First-principles data

Q: What does DFT-PBEsol give for trigonal Sr<sub>6</sub>Pt<sub>2</sub>Au intermetallic [No. 162] (-1.2% isotropic strain within the (0001) plane)?
A: The volume per atom is 37 Å³ per atom.